Q: What does HSE06 on r²SCAN+rVV10 geometries give for a bilayer of HfSSe (Se-Hf-S from the bottom) on SnS2 in AbC AcB stacking (sites lettered from the bottom, anions in capitals, strained to a common lattice) (remark: not checked against measurements)?
A: The vacuum-aligned VBM at Γ (upper-side vacuum) is -6.294 eV, the fraction of the VBM state localized on layer 1 from the bottom is 0.00 %, the fraction of the VBM state localized on layer 2 from the bottom is 100 %, the CBM energy at the M point referenced to the top-surface vacuum level is -4.963 eV, the layer 1 character of the conduction-band minimum (bottom layer = 1) is 50 % and the layer 2 character of the conduction-band minimum (bottom layer = 1) is 50 %.

Q: What does optB86b-vdW give for SnSSe (S-Sn-Se from the top) on PtSe2 in the AbC AbC stacking (site order bottom to top, uppercase = anion, coherently strained layers) (remark: not checked against measurements)?
A: The VBM relative to the vacuum level above is -5.882 eV and the CBM vs. vacuum (top surface) is -5.525 eV.

Q: What does HSE06 on r²SCAN+rVV10 geometries give for AbbA–CaaC–AbbA–BccB-stacked 4L GaSe (stacking written from the bottom layer up, anion sites capitalized) (remark: not checked against measurements)?
A: The top of the valence band at 0.08 of the distance from Γ to M referred to the vacuum level above is -5.742 eV, the fraction of the VBM state localized on layer 1 from the bottom is 13 %, the fraction of the VBM state localized on layer 2 from the bottom is 35 %, the fraction of the VBM state localized on layer 3 from the bottom is 37 %, the fraction of the VBM state localized on layer 4 from the bottom is 14 % and the E_CBM at Γ w.r.t. the vacuum above the top surface is -3.618 eV.

Q: What does r²SCAN+rVV10 give for the MgCl2 (top)/SnS2 (bottom) bilayer with antiparallel alignment and AbC AcB stacking (site order bottom to top, uppercase = anion, coherently strained layers) (remark: not checked against measurements)?
A: The top of the valence band at 0.28 of the distance from Γ to M referred to the vacuum level above is -7.010 eV, the fraction of the VBM state localized on layer 1 from the bottom is 100 %, the fraction of the VBM state localized on layer 2 from the bottom is 0.00 %, the CBM energy at the M point referenced to the top-surface vacuum level is -5.058 eV, the layer 1 character of the conduction-band minimum (bottom layer = 1) is 99 % and the layer 2 character of the conduction-band minimum (bottom layer = 1) is 1 %.

Q: What does HSE06 on r²SCAN+rVV10 geometries give for a bilayer of GaSe-type Ga2SSe (Se-Ga-Ga-S from the bottom) on SnS2 in AbC AccA stacking (sites lettered from the bottom, anions in capitals, strained to a common lattice) (remark: not checked against measurements)?
A: The VBM relative to the vacuum level above (at 0.24 of the way from Γ to K) is -6.586 eV, the fraction of the VBM state localized on layer 1 from the bottom is 7 %, the fraction of the VBM state localized on layer 2 from the bottom is 93 %, the CBM energy at the M point referenced to the top-surface vacuum level is -5.124 eV, the layer 1 character of the conduction-band minimum (bottom layer = 1) is 98 % and the layer 2 character of the conduction-band minimum (bottom layer = 1) is 2 %.

Q: What does rev-vdW-DF2 with spin-orbit coupling give for an α-In2Se3-like In2S3 homobilayer in AcBbA BcCaB registry (bottom layer tetrahedral side up, top layer tetrahedral side down) (out-of-plane pressure of 8 GPa, stacking labeled bottom to top, anions in uppercase) (remark: not checked against measurements; a layer's own planes slip at some shifts, so it may keep its form only by symmetry)?
A: The top of the valence band at 0.38 of the distance from Γ to M referred to the vacuum level above is -7.243 eV, the fraction of the VBM state localized on layer 1 from the bottom is 98 %, the fraction of the VBM state localized on layer 2 from the bottom is 2 %, the E_CBM at Γ w.r.t. the vacuum above the top surface is -6.290 eV, the layer 1 character of the conduction-band minimum (bottom layer = 1) is 41 % and the layer 2 character of the conduction-band minimum (bottom layer = 1) is 59 %.

Q: What does rev-vdW-DF2 give for a 5-layer stack of InSe in AbbA CaaC BccB CaaC AbbA stacking (stacking written from the bottom layer up, anion sites capitalized) (remark: not checked against measurements)?
A: The VBM relative to the vacuum level above is -5.589 eV and the CBM vs. vacuum (top surface) is -5.064 eV.

Q: What does rev-vdW-DF2 with spin-orbit coupling give for a parallel bilayer of MgBr2 on ZrSe2 in AbC BcA stacking (sites lettered from the bottom, anions in capitals, strained to a common lattice) (remark: not checked against measurements)?
A: The vacuum-aligned VBM at Γ (upper-side vacuum) is -5.553 eV, the fraction of the VBM state localized on layer 1 from the bottom is 100 %, the fraction of the VBM state localized on layer 2 from the bottom is 0.00 %, the CBM energy at the M point referenced to the top-surface vacuum level is -5.229 eV, the layer 1 character of the conduction-band minimum (bottom layer = 1) is 100 % and the layer 2 character of the conduction-band minimum (bottom layer = 1) is 0.00 %.

Task: estimate the HSE06 on r²SCAN+rVV10 geometries result for the ML PtSe2/ML Al2Se3 vdW heterostructure (Al2Se3 in the polar α-In2Se3 phase) (1×1-on-1×1 interface, polar layer strained to the common lattice, its dipole oriented away from the PtSe2 adjoining its hexacoordinate side) (remark: not checked against measurements).
Answer: vacuum-aligned VBM at Γ (upper-side vacuum) -6.104 eV, fraction of the VBM state localized on layer 1 from the bottom 0.00 %, fraction of the VBM state localized on layer 2 from the bottom 100 %, CBM energy at the M point referenced to the top-surface vacuum level -4.842 eV, layer 1 character of the conduction-band minimum (bottom layer = 1) 98 % and layer 2 character of the conduction-band minimum (bottom layer = 1) 2 %

Q: What does LDA give for an antiparallel-stacked InS bilayer (GaSe structure) in AbbA/CbbC stacking (stacking written from the bottom layer up, anion sites capitalized) (remark: not checked against measurements)?
A: The VBM relative to the vacuum level above is -6.207 eV and the CBM vs. vacuum (top surface) is -4.838 eV.

Q: What does rev-vdW-DF2 with spin-orbit coupling give for a bilayer of HfSSe (S-Hf-Se from the bottom) on HfSSe (Se-Hf-S from the bottom) in AcB AcB stacking (sites lettered from the bottom, anions in capitals) (remark: not checked against measurements)?
A: The vacuum-aligned VBM at Γ (upper-side vacuum) is -5.746 eV, the fraction of the VBM state localized on layer 1 from the bottom is 50 %, the fraction of the VBM state localized on layer 2 from the bottom is 50 %, the CBM energy at the M point referenced to the top-surface vacuum level is -5.255 eV, the layer 1 character of the conduction-band minimum (bottom layer = 1) is 50 % and the layer 2 character of the conduction-band minimum (bottom layer = 1) is 50 %.

Q: What does rev-vdW-DF2 give for the AbbA BccB stacking configuration of a parallel GaS bilayer (anion sites in capitals, lowest plane first, at a biaxial strain of -2%) (remark: not checked against measurements)?
A: The VBM relative to the vacuum level above is -6.271 eV and the CBM vs. vacuum (top surface) is -4.024 eV.

Q: What does optB86b-vdW give for a bilayer of GaSe-type Ga2SSe (S-Ga-Ga-Se from the bottom) on HfS2 in AbC BaaB stacking (site order bottom to top, uppercase = anion, coherently strained layers) (remark: not checked against measurements)?
A: The VBM relative to the vacuum level above is -6.001 eV and the CBM vs. vacuum (top surface) is -5.054 eV.

Task: estimate the rev-vdW-DF2 with spin-orbit coupling result for the ML HfSe2/ML Al2Se3 vdW heterostructure (Al2Se3 in the polar α-In2Se3 phase) (HfSe2 (1×1) on the four-coordinate face of the polar monolayer (1×1), the latter strained to match and polarized toward the interface) (remark: not checked against measurements; rough, as the gap is nearly or fully closed).
Answer: vacuum-aligned VBM at Γ (upper-side vacuum) -5.150 eV, fraction of the VBM state localized on layer 1 from the bottom 100 %, fraction of the VBM state localized on layer 2 from the bottom 0.00 %, CBM energy at the M point referenced to the top-surface vacuum level -5.188 eV, layer 1 character of the conduction-band minimum (bottom layer = 1) 1 % and layer 2 character of the conduction-band minimum (bottom layer = 1) 99 %

Q: What does LDA give for parallel bilayer CaCl2 (CdI2 prototype) in the eclipsed AA stacking AbC AbC (stacking written from the bottom layer up, anion sites capitalized) (remark: not checked against measurements)?
A: The VBM relative to the vacuum level above is -8.138 eV and the CBM vs. vacuum (top surface) is -2.938 eV.

Q: What does LDA give for a bilayer of GaSe-type In2SeTe (Se-In-In-Te from the bottom) in AbbA BaaB stacking (stacking written from the bottom layer up, anion sites capitalized) (remark: not checked against measurements)?
A: The VBM relative to the vacuum level above is -5.273 eV and the CBM vs. vacuum (top surface) is -4.462 eV.